Computed values

Crystal	Symmetry	Case	Functional	Remark	Result
C–H bond cleavage in chemisorbed CH, leaving C and H adatoms on Rh(100)	-	-	harmonic transition-state theory on r²SCAN+rVV10//rev-vdW-DF2	the same calculation in rev-vdW-DF2 missed its lab check on barriers	log10 of the forward rate constant in s⁻¹ (200 °C) 8.0; log10 of the forward rate constant in s⁻¹ (300 °C) 9.0; log10 of the forward rate constant in s⁻¹ (400 °C) 9.6; log10 of the backward rate constant in s⁻¹ (300 °C, per site at unit coverages) 5.2
rutile SnO2	P42/mnm	In on Sn's site next to In on Sn's site, charge 0, spin 1, about Cs symmetry, nucleus: Sn with 6 O at 2.01 to 2.18 Å, 3.96 Å from the atom with the most spin	DD-PBE0 on HSE06 geometries	the isotropic part lacks core polarization	isotropic ¹¹⁹Sn hyperfine coupling a 51.5 MHz; axial ¹¹⁹Sn hyperfine coupling b (A∥ = a + 2b) 2.15 MHz
shorted metal-ferroelectric-metal structure of Pca2_1 ZrO2(001) with Ti-terminated TiN(111) as top and bottom electrodes	-	8 cation planes thick, rock-salt TiN strained to fit the film, abrupt single-domain model, polarization counted from cubic fluorite, with 1/2 H added for each outermost cation at its top interface, polarized toward the top interface	RPBE on r²SCAN+rVV10 geometries	not checked against measurements; includes any change in the interface's reconstruction	energy change from the stoichiometric interface (relative to H2 at 0 K, uncorrected) -0.65 eV per H added
previously adsorbate-free (110) face of rutile-structure GeO2 in which 2 chlorine atoms take the place of each of 2.8 oxygen atoms per nm²	-	removal of one surface atom as GeCl4(g), 1.07 nm² supercell	rev-vdW-DF2//r²SCAN+rVV10	not checked against measurements; an upper bound; sensitive to the slab's thickness	removal energy (at the easiest site found, with any ligands taken from the surface) 2.19 eV
bilayer of boron phosphide on WSSe (S-W-Se from the bottom) in AbA Ab stacking	-	stacking notation starts at the bottom, capitals mark anions, common in-plane lattice imposed on the layers	LDA	not checked against measurements	energy relative to AbA Bc stacking 47.41 meV per unit cell; interlayer spacing between the facing atomic planes 3.639 Å; electrostatic potential step (vacuum above minus below) 742.7 mV
reaction 7 Al(C2H5)3(g) + [NiCl2]2(g) → Ni2Al3(s) + 4 Al(C2H5)2Cl(g) + 13 C2H4(g) + 13/2 H2(g)	-	-	optB88-vdW//rev-vdW-DF2	this method missed its lab check, putting depositions too far uphill	electronic reaction energy 1.99 eV; reaction free energy with each gas at 1 bar (200 °C) -8.88 eV; reaction free energy with each gas at 1 bar (300 °C) -10.77 eV; reaction free energy with each gas at 1 bar (400 °C) -12.65 eV
disilicon dinitride oxide	Cmc21, No. 36	fluorine atom occupying an oxygen lattice site (F(O)), total spin moment of 0 μB in the +1 charge state and 1 μB in the 0 charge state	HSE06	one charge is never the lowest (negative U)	transition level above valence band (+1/0) 4.50 eV; transition level below conduction band (+1/0) 2.10 eV
bare Nb(110) surface	-	ordered monolayer of the carboxylic acid C11H5F17O2 (R-COOH → RCOO* + ½ H2, R = 1H,1H,2H,2H-perfluorodecyl), 3.26 molecules/nm², 1 per cell	BEEF-vdW on rev-vdW-DF2 geometries	this kind of calculation missed its lab check; such changes were mostly too negative; a carboxylate has bent over, and binds through its carbon too	change in work function on coating 0.84 eV